Computed values

compound & case & functional & remark & result \\
\hline
Si(001)-(2×1) surface terminated with hydrogen except at the reaction site & band of the symmetric Si-H stretch of SiH2 bonded to Cl and Ge (one mode per cell) at the reacting site after the step SiH2Cl2(g) → SiH2Cl* + Cl* (at the two atoms of one dimer (bare Si and bare Ge)), 2.4 nm² cell & PBEsol & not checked against measurements; the product may have lower forms & per-cell infrared absorption intensity for light polarized normal to the surface 0.3 km/mol \\
Pca2₁ ZrO$_2$ with 18.8% Al on cation sites, compensated by vacancies on 4.69% of O sites & stress-free, one quasi-random Zr26Al6O61 cell, single domain, axis 1 the long one and 3 along the polarization as counted from fluorite & r2SCAN & not checked against measurements; the polar phase is strongly distorted & C$_{11}$ 256 GPa; C$_{22}$ 340 GPa; C$_{33}$ 360 GPa; C$_{23}$ 132 GPa; C$_{13}$ 86 GPa; C$_{12}$ 129 GPa \\
wurtzite ZnO alloyed with Mg at 16.7% of the cation sites & (0001) film at -1% biaxial strain, one quasi-random Zn40Mg8O48 cell, single domain & PBEsol & not checked against measurements & piezoelectric tensor element e33 1.17 C/m²; piezoelectric tensor element e31 -0.70 C/m²; piezoelectric tensor element e15 -0.53 C/m²; piezoelectric modulus e$_{31}$,f of a laterally clamped film -1.28 C/m² \\
reaction between adsorbed cyclo[C(C(CH$_2$)(CH$_3$))CHCHC(CH$_3$)(O)CHCH] and adsorbed O that yields adsorbed cyclo[C(C(CH)(CH$_3$))CHCHC(CH$_3$)(O)CHCH] and OH on Ru(10$\bar{1}$1) & - & rev-vdW-DF2 & this method missed its lab check & reaction barrier referenced to the separately adsorbed reactants 1.56 eV \\
reaction Cu(hfac)* + O* → Cu(CF3C(O)CC(CF3)O)* + OH* on Cu(111) & hfac: hexafluoroacetylacetonate & harmonic transition-state theory on r²SCAN+rVV10//rev-vdW-DF2 & the same calculation in rev-vdW-DF2 missed its lab check on barriers & base-10 logarithm of the per-site forward rate constant in s⁻¹ at 200 °C and unit coverages -2.5; base-10 logarithm of the per-site forward rate constant in s⁻¹ at 300 °C and unit coverages 0.2; base-10 logarithm of the per-site forward rate constant in s⁻¹ at 400 °C and unit coverages 2.0; log10(k$_{rev}$/s⁻¹) at 300 °C, per site at unit coverages -0.1 \\
α-cristobalite SiO2(101) with 4.9 F per nm² & etch step (*O)2SiF2 + CHF3(g) → (*O)SiF3 + *OCHF2 (CHF3 breaking the Si-O back bond; once the site has reacted with 1 HF), 1.63 nm² cell & transition-state theory on HSE06-D3(BJ)//r²SCAN+rVV10 & r2SCAN+rVV10 missed its lab check on barriers & log10 of the reaction rate per free site in s⁻¹ from the gas phase at 1 Torr and 25 °C -45.5; log10 of the reaction rate per free site in s⁻¹ from the gas phase at 1 Torr and 250 °C -25.4; log10 of the reaction rate per free site in s⁻¹ from the gas phase at 1 Torr and 600 °C -14.4; log10(k/s⁻¹) for barrier crossing from the adsorbed state at 25 °C -37.3; log10(k/s⁻¹) for barrier crossing from the adsorbed state at 250 °C -16.3 \\
CH$_3$CCCCH$_3$ adsorbed on the Mo (110) facet & - & rev-vdW-DF2 & - & Bader net charge Q$_{ads}$ -1.57 e; Δφ on adsorption at 1.12 nm² per adsorbate -0.55 eV; upper end of the adsorbate's harmonic vibrational spectrum 2984 cm-1 \\
O at an interstitial site in a-InGaZnO$_4$ & at a site where it rests at charge 0 as a peroxide ion, with O bonded to Ga at 1.91 Å, In at 2.63 Å, and O bonded to In at 2.17 Å, In at 2.24 Å & HISS & a learned potential made the glass; not checked against measurements, and a related check on crystals missed; one site in one model; includes a lasting rearrangement of the glass & transition level ε(0/−2) measured down from the CBM 1.58 eV; transition level ε(0/−2) measured from the VBM 1.72 eV \\